formula	symmetry	method	formation energy from the elements [eV atom⁻¹]
tetragonal Sn5C3	I-42m	SCAN+rVV10	0.89